First-principles data

amorphous Fe76P24 by r2SCAN (remark: a learned potential made the glass) -> mass density ρm 7.036 g/cm3, mean coordination 12.075, average nearest-neighbor bond length 2.558 angstrom, formation energy -0.143 eV atom⁻¹